Computed values

V3Mo [Immm] / DFT (r2SCAN) / density of states within about 0.2 eV of the Fermi energy: 1.245 states/eV per atom / average Fermi velocity: 3.432 10⁵ m/s / isotropically averaged Drude plasma energy: 6.034 eV / bulk resistivity × MFP, directional mean: 5.758 10⁻¹⁶ Ω m²
BiIn₃Ba [Fmm2, #42] / hybrid DFT (HSE06) / calculated energy band gap: 0.00 eV
AgHg2AlTe4 [I-42m], at 1.5 GPa / DFT-PBEsol (remark: without LO-TO splitting) / highest Γ-point phonon frequency: 308 cm⁻¹
ZnBaGe [Cmcm, #63] / SOGGA / density of states within about 0.4 eV of the Fermi energy: 0.415 states/eV per atom
La2Zn2GeSn [P-6m2] / MACE-MPA-0 (machine-learned potential) (remark: without LO-TO splitting) / highest Γ-point phonon frequency: 222 cm⁻¹
Zn₂Zr₃HfN₂ [Cm, #8] / DFT-PBEsol / volume: 15.5 Å³ per atom
B₃N₂As [R32, #155] / SCAN0 / calculated lowest direct band-gap energy E_dir: 3.413 eV
SnZnS₂ [C2/m, #12] / r2SCAN+SOC (remark: doubtful: the gap is so narrow that the bands may be crossed or inverted) / calculated energy band gap: 0.10 eV